{"compound": "ordered Mg0.5Zn0.5Zr3O", "space_group": "Fm-3m, #225", "method": "MACE-MPA-0 (machine-learned potential)", "remark": "doubtful: the cell and its end members may not have kept one structure", "energy of mixing from MgZr3O and ZnZr3O in the Pm-3m structure [meV/atom]": 13.93}